r2SCAN meta-GGA run on Ag3 Mg2 Zn4 [C2/m] finished: elastic constant C44 = 43.8 GPa, elastic constant C55 = 27.3 GPa, elastic constant C66 = 37.3 GPa, elastic constant C15 = 24.8 GPa, elastic constant C25 = 7.5 GPa, elastic constant C35 = -28.6 GPa
r2SCAN meta-GGA run on Pd5 Pt4 Rh1 [C2/m] finished: bulk resistivity times mean free path along the axis where the product is largest = 8.32 ×10⁻¹⁶ Ω m², degree of spin polarization of the current = 5 %
r2SCAN meta-GGA run on BaMnSi2S6 [C2/c] finished: elastic constant C44 = 26.2 GPa, elastic constant C55 = 30.0 GPa, elastic constant C66 = 23.7 GPa, elastic constant C15 = 1.9 GPa, elastic constant C25 = 0.1 GPa, elastic constant C35 = 0.4 GPa
r2SCAN shifted to the HSE06 gap run on Mo6 S8 Zr1 [R3̄] finished: refractive index n (λ → ∞) = 4.82, ε_inf = 23.3, real refractive index (589 nm) = 4.18, long-wavelength birefringence = 0.914, refractive-index anisotropy at 589 nm = 0.417, energy at which direct absorption first reaches 1 per micrometre = 0.75 eV
r2SCAN meta-GGA run on P7 Rh12 Y2 [P3̄] finished: L* (CIELAB colour) = 76, a* = 0.00, b* coordinate in CIELAB colour space = 0.00, chroma in the CIE L*a*b* colour space = 0.00
r2SCAN+rVV10 run on Cr3 Se4 [P3̄m1] finished: ε_1 at 633 nm = 4.9, imaginary relative permittivity (2nk) at 633 nm = 6.3
r2SCAN meta-GGA run on Cs2GeW3O12 [C2] finished: closest W–O contact distance = 1.81 Å, closest Ge–O contact distance = 1.88 Å, closest Cs–O contact distance = 3.09 Å
r2SCAN+rVV10 run on Ag2 Cs2 Pa1 Te4 [C2/m] finished: closest Ag–Te contact distance = 2.83 Å, closest Pa–Te contact distance = 3.09 Å, closest Cs–Te contact distance = 3.76 Å